DFT results

According to one-shot HSE06 on r2SCAN+rVV10 orbitals and geometries, a free-standing (001) film of 3 cation layers cut from polar orthorhombic (Pca21) ZrO2 (polar axis c, bare, faces named by its polarization as cut) (remark: not checked against measurements; the film left that phase as it relaxed, and what it became depends on the search; the k-mesh can miss a band edge) has an ionization energy I at the face with positive polarization charge of 8.22 eV, an ionization potential of the negatively polarized surface of 8.23 eV, an electron affinity (positive polarization face) of 2.76 eV, an electron affinity E_vac − EC on the side with negative bound polarization charge of 2.78 eV and a calculated band gap (counting any surface states) of 5.46 eV. According to rev-vdW-DF2, the reaction WOCl3* → WCl3* + O* on Si-terminated tetragonal WSi2(112) (remark: this method puts whole depositions too far uphill; the surface itself rearranges) has a reaction energy E_rxn, non-interacting separate adsorbates of -0.98 eV. According to r2SCAN+rVV10, GaEt3 adsorbed on α-cristobalite SiO2(101) with 2.4 OSiMe3 and 2.4 OH per nm² (adsorbed without dissociation, 0.61/nm²) (remark: distant slab atoms move, so it may depend on the cell's size; one of several forms of this termination) has a shortest non-bonded adsorbate Ga to surface H distance of 2.39 Å and a largest adsorption-induced change in Ga-C bond length of 0.015 Å. At the r2SCAN level, a free-standing (111) slab, 3.07 nm thick, of CoSi2 (cobalt disilicide) in Fm-3m (conduction along [10-1] at 300 K, partitioned by atomic-sphere projection weights, slab of 30 atomic layers cleaved to leave Si 0.77 Å above the underlying Co plane on each face, ordered array of 8.2 H adatoms per nm² on the upper face) shows a fraction of the ballistic conductance carried by surface states (more than 75% of their weight within 5 Å of the surface) of 4 %.